| Formula | Case | Theory | Remark | C_Q(⁶⁷Zn) [MHz] |
|---|---|---|---|---|
| amorphous InGaZnO4 | Zn atom (bonded to 4 O; 3.66 Å from the defect) (the higher in coupling of 2 such) at interstitial H (charge -1; as H on metal; nearest metals Ga at 1.6 Å, Ga at 2.1 Å, Zn at 3.3 Å, In at 3.3 Å and Ga at 3.3 Å) | HSE06 on r²SCAN geometries | such values missed their lab check; a learned potential made the glass; usually not the lowest form at this charge | 26.1 |